{"formula": "Ba₂LaRuO₆", "sg": "R-3, no. 148", "case": "uniaxial strain ε = +1% along [0001]", "xc": "B1WC", "remark": "not the ground state", "magnetic moment per atom [μB per atom]": 0.30}
{"formula": "γ-nickel(II) orthosilicate", "case": "ε_biax = -1.6% in the (110) plane", "xc": "r²SCAN+rVV10", "magnetic moment per atom [μB per atom]": 0.57}